DFT results

Crystal; System; Method; Net magnetic moment [μB/atom]
beta-FeB(001) surface; d_slab = 4.0 Å; DFT-r2SCAN; 1.09